With r²SCAN, we obtain for MnPd<sub>14</sub>Al (space group #123) a maximum local spin magnetic moment μ<sub>spin</sub> within a sphere of 4.18 μ_B.
Calculations on Cs<sub>2</sub>SrPbCl<sub>6</sub> (space group #225) with r2SCAN + spin-orbit coupling yield a valence-band spin splitting Δ<sub>v</sub> of 0.00 meV, an α (VB spin splitting) of 0.00 eV Å, a conduction-band spin splitting of 0.00 meV and a spin-splitting parameter α of the conduction band of 0.00 eV Å.
Calculations on La<sub>2</sub>Rh<sub>2</sub>Ir<sub>3</sub>B<sub>4</sub> (space group #69) with r²SCAN (remark: metallic, and in good metals electrons carry most of the heat) yield a Pugh ratio (K/G) of 1.96, a speed of sound (longitudinal) of 5.49 km/s, a v<sub>t</sub> of 3.03 km/s, a Debye velocity of 3.37 km/s, a Debye temperature θ<sub>D</sub> of 413 K and a κ<sub>min</sub> of 1.1 W/(m·K).
Calculations on In<sub>2</sub>Ga<sub>9</sub>Al (space group #123) with r²SCAN yield a 4p-projected electron count per Ga site in the occupied bands of 1.9, a Ga 4p-band center vs. E<sub>F</sub> (occupied states) of -4.07 eV, a 3p-projected electron count per Al site in the occupied bands of 1.8 and an Al 3p-band center vs. E<sub>F</sub> (occupied states) of -5.03 eV.